First-principles data

With HSE06, we obtain for Ag3Cl5 (space group C2/m) (+3% uniaxial strain along [010]) an electronic DOS in a window of about ±0.2 eV centered on the Fermi energy of 0.169 states/eV per atom.